Calculated properties

[G0W0@ωB97X-D3(BJ)//ωB97X-D3(BJ)] gaseous EtCOMe, name: 2-butanone (remark: not checked against measurements): binding energy of occupied level 10, counted from the highest, with levels of like energy grouped = 21.3 eV, binding energy of occupied level 11, counted from the highest, with levels of like energy grouped = 23.9 eV, binding energy of occupied level 12, counted from the highest, with levels of like energy grouped = 25.2 eV, binding energy of occupied level 13, counted from the highest, with levels of like energy grouped = 32.0 eV
[G0W0@ωB97X-D3(BJ)//ωB97X-D3(BJ)] gaseous GeH2(NHMe2), name: (dimethylamine)dihydridogermanium (remark: not checked against measurements): binding energy of occupied level 10, counted from the highest, with levels of like energy grouped = 22.2 eV, binding energy of occupied level 11, counted from the highest, with levels of like energy grouped = 24.0 eV, binding energy of occupied level 12, counted from the highest, with levels of like energy grouped = 29.7 eV
[G0W0@ωB97X-D3(BJ)//ωB97X-D3(BJ)] gaseous PH2(NMe2), name: (dimethylamino)phosphine (remark: not checked against measurements): binding energy of occupied level 10, counted from the highest, with levels of like energy grouped = 21.8 eV, binding energy of occupied level 11, counted from the highest, with levels of like energy grouped = 23.3 eV, binding energy of occupied level 12, counted from the highest, with levels of like energy grouped = 28.3 eV